{"compound": "alpha-quartz-type boron arsenate", "system": "temp. 600 K", "method": "r²SCAN", "frequency at 50% cumulative lattice thermal conductivity for 100 nm grains [cm⁻¹]": 83, "frequency at 90% cumulative lattice thermal conductivity for 100 nm grains [cm⁻¹]": 209}
{"compound": "Pd2CrO6", "space_group": "P-1", "system": "at 600 K", "method": "r2SCAN+rVV10", "frequency at 50% cumulative lattice thermal conductivity for 100 nm grains [cm⁻¹]": 113, "frequency at 90% cumulative lattice thermal conductivity for 100 nm grains [cm⁻¹]": 244}
{"compound": "NaTbGeO4", "space_group": "Pnma", "system": "at 300 K", "method": "r²SCAN", "frequency at 50% cumulative lattice thermal conductivity for 100 nm grains [cm⁻¹]": 67, "frequency at 90% cumulative lattice thermal conductivity for 100 nm grains [cm⁻¹]": 176}
{"compound": "GeB4O7", "space_group": "Pmn21", "system": "at 600 K", "method": "r²SCAN", "frequency at 50% cumulative lattice thermal conductivity for 100 nm grains [cm⁻¹]": 157, "frequency at 90% cumulative lattice thermal conductivity for 100 nm grains [cm⁻¹]": 616}
{"compound": "danburite (CaSi2B2O8)", "system": "temp. 600 K", "method": "r²SCAN", "frequency at 50% cumulative lattice thermal conductivity for 100 nm grains [cm⁻¹]": 93, "frequency at 90% cumulative lattice thermal conductivity for 100 nm grains [cm⁻¹]": 452}
{"compound": "Ba4HfO6", "space_group": "R-3c", "system": "temp. 300 K", "method": "r²SCAN", "frequency at 50% cumulative lattice thermal conductivity for 100 nm grains [cm⁻¹]": 59, "frequency at 90% cumulative lattice thermal conductivity for 100 nm grains [cm⁻¹]": 222}
{"compound": "Ba4PdTi2O10", "space_group": "Cmce", "system": "temp. 300 K", "method": "r²SCAN", "frequency at 50% cumulative lattice thermal conductivity for 100 nm grains [cm⁻¹]": 70, "frequency at 90% cumulative lattice thermal conductivity for 100 nm grains [cm⁻¹]": 378}
{"compound": "Y4N2Se2S", "space_group": "C2/m", "system": "at 600 K", "method": "r²SCAN", "frequency at 50% cumulative lattice thermal conductivity for 100 nm grains [cm⁻¹]": 79, "frequency at 90% cumulative lattice thermal conductivity for 100 nm grains [cm⁻¹]": 221}
{"compound": "MnAlCr4S8", "space_group": "F-43m", "system": "temp. 300 K", "method": "r²SCAN", "frequency at 50% cumulative lattice thermal conductivity for 100 nm grains [cm⁻¹]": 75, "frequency at 90% cumulative lattice thermal conductivity for 100 nm grains [cm⁻¹]": 204}
{"compound": "huntite-type erbium aluminum borate", "system": "temp. 600 K", "method": "r²SCAN", "frequency at 50% cumulative lattice thermal conductivity for 100 nm grains [cm⁻¹]": 141, "frequency at 90% cumulative lattice thermal conductivity for 100 nm grains [cm⁻¹]": 401}
{"compound": "germanium selenide", "space_group": "R-3m", "system": "temp. 300 K", "method": "r2SCAN+rVV10", "frequency at 50% cumulative lattice thermal conductivity for 100 nm grains [cm⁻¹]": 63, "frequency at 90% cumulative lattice thermal conductivity for 100 nm grains [cm⁻¹]": 112}
{"compound": "KLiZnO2", "space_group": "C2/m", "system": "at 300 K", "method": "r²SCAN", "frequency at 50% cumulative lattice thermal conductivity for 100 nm grains [cm⁻¹]": 86, "frequency at 90% cumulative lattice thermal conductivity for 100 nm grains [cm⁻¹]": 224}
{"compound": "ZrNiGe half-Heusler", "system": "temp. 300 K", "method": "r²SCAN", "frequency at 50% cumulative lattice thermal conductivity for 100 nm grains [cm⁻¹]": 132, "frequency at 90% cumulative lattice thermal conductivity for 100 nm grains [cm⁻¹]": 208}
{"compound": "Sr3EuRhO6", "space_group": "R-3c", "system": "temp. 600 K", "method": "r²SCAN", "frequency at 50% cumulative lattice thermal conductivity for 100 nm grains [cm⁻¹]": 74, "frequency at 90% cumulative lattice thermal conductivity for 100 nm grains [cm⁻¹]": 202}
{"compound": "Ge3O4", "space_group": "P42/mbc", "system": "temp. 600 K", "method": "r²SCAN", "frequency at 50% cumulative lattice thermal conductivity for 100 nm grains [cm⁻¹]": 59, "frequency at 90% cumulative lattice thermal conductivity for 100 nm grains [cm⁻¹]": 297}
{"compound": "Mg6ZrO8", "space_group": "Fm-3m", "system": "temp. 300 K", "method": "r²SCAN", "frequency at 50% cumulative lattice thermal conductivity for 100 nm grains [cm⁻¹]": 115, "frequency at 90% cumulative lattice thermal conductivity for 100 nm grains [cm⁻¹]": 285}
{"compound": "Mg3WN3", "space_group": "Cmcm", "system": "temp. 300 K", "method": "r²SCAN", "frequency at 50% cumulative lattice thermal conductivity for 100 nm grains [cm⁻¹]": 96, "frequency at 90% cumulative lattice thermal conductivity for 100 nm grains [cm⁻¹]": 320}
{"compound": "SrSnIrO6", "space_group": "P-31c", "system": "temp. 600 K", "method": "r²SCAN", "frequency at 50% cumulative lattice thermal conductivity for 100 nm grains [cm⁻¹]": 62, "frequency at 90% cumulative lattice thermal conductivity for 100 nm grains [cm⁻¹]": 149}
{"compound": "CdInAsS", "space_group": "R3m", "system": "temp. 300 K", "method": "r2SCAN+rVV10", "frequency at 50% cumulative lattice thermal conductivity for 100 nm grains [cm⁻¹]": 49, "frequency at 90% cumulative lattice thermal conductivity for 100 nm grains [cm⁻¹]": 106}
{"compound": "Sr5Bi2Te2S6", "space_group": "P-3m1", "system": "at 300 K", "method": "r2SCAN+rVV10", "frequency at 50% cumulative lattice thermal conductivity for 100 nm grains [cm⁻¹]": 58, "frequency at 90% cumulative lattice thermal conductivity for 100 nm grains [cm⁻¹]": 147}
{"compound": "La3InCrS7", "space_group": "P1", "system": "temp. 300 K", "method": "r²SCAN", "frequency at 50% cumulative lattice thermal conductivity for 100 nm grains [cm⁻¹]": 32, "frequency at 90% cumulative lattice thermal conductivity for 100 nm grains [cm⁻¹]": 91}
{"compound": "Sr5As4", "space_group": "Cmce", "system": "temp. 600 K", "method": "r2SCAN+rVV10", "frequency at 50% cumulative lattice thermal conductivity for 100 nm grains [cm⁻¹]": 44, "frequency at 90% cumulative lattice thermal conductivity for 100 nm grains [cm⁻¹]": 123}
{"compound": "Y3InO6", "space_group": "Cmc21", "system": "at 300 K", "method": "r²SCAN", "frequency at 50% cumulative lattice thermal conductivity for 100 nm grains [cm⁻¹]": 81, "frequency at 90% cumulative lattice thermal conductivity for 100 nm grains [cm⁻¹]": 251}
{"compound": "InAl2CrS6", "space_group": "C2/c", "system": "at 300 K", "method": "r²SCAN", "frequency at 50% cumulative lattice thermal conductivity for 100 nm grains [cm⁻¹]": 57, "frequency at 90% cumulative lattice thermal conductivity for 100 nm grains [cm⁻¹]": 220}